DFT results

compound & symmetry & expt. & theory & E$_{form}$ [eV per atom] \\
\hline
K$_{2}$SeO$_{3}$ & P$\bar{3}$m1 & K2SeO3 (phase not stated): formation enthalpy -981.09 kJ/mol (298.15 K, reaction calorimetry) & r2SCAN & -1.6 \\
Nb$_{2}$Mo$_{3}$ & I4/mmm & - & SevenNet-0 (machine-learned potential) & -0.2 \\